First-principles data

excess nitrogen atom in a-TaN, avg. across cells by DFT (r2SCAN) (remark: not checked against measurements; the glass itself settled at a site, which makes this unsure; a most stable site has a host atom moved to another place, and a lower one may have been missed; a learned potential made the glass) => zero-point correction to the solution energy at the most stable site (from N2 gas) 0.03 eV
gas-phase ion-pair formation e⁻ + AlHEt → AlH⁻ + C2H5⁺ + e⁻ by CCSD(T)//ωB97X-D3(BJ) (remark: not checked against measurements) => reaction threshold energy from thermochemistry at 0 K 9.57 eV
Cu2O(100) with 5.6 bridging OH per nm² (a model of copper's native oxide), reaction O-H* + HfCp2Cl2 → O-Hf(C5H5)Cl2* + CpH (HfCp2Cl2 = dichlorobis(cyclopentadienyl)hafnium), 1.43 nm² cell, gas at 10 Pa by transition-state theory on r²SCAN+rVV10 (remark: this method missed its lab check on sticking probabilities; with estimated vibrations) => log10 of the net rate per site in s⁻¹ at 150 °C, for this reaction in the absence of competing ones -2.5, log10 of the net rate per site in s⁻¹ at 250 °C, for this reaction in the absence of competing ones -2.3, log10 of the net rate per site in s⁻¹ at 350 °C, for this reaction in the absence of competing ones -2.2, log10 of the net rate per site in s⁻¹ at 450 °C, for this reaction in the absence of competing ones -2.1
Ru(acac)3 adsorbed on hydroxylated monoclinic HfO2(-111), with 2.3 terminal OH and 2.3 bridging OH per nm², 0.57 intact molecules per nm² by r²SCAN+rVV10 (remark: partly dissociated, with a bond stretched by over 18%) => shortest bond length between an O atom of the adsorbate and an Hf atom of the surface 2.17 angstrom, shortest bond length between an Ru atom of the adsorbate and an O atom of the surface 1.96 angstrom, shortest hydrogen bond donated by surface O-H groups, H···O distance 1.79 angstrom, largest Ru-O bond length change upon adsorption 1.911 angstrom, largest C-O bond length change upon adsorption 0.033 angstrom, largest adsorption-induced change in C-C bond length 0.020 angstrom